DFT results

We ran PET-MAD-S 1.6 (machine-learned potential) on Ti2TaNbRu4 in P4/mmm (+1.6% biaxial strain in the (001) plane) and found that its volume is 15.6 Å³ per atom.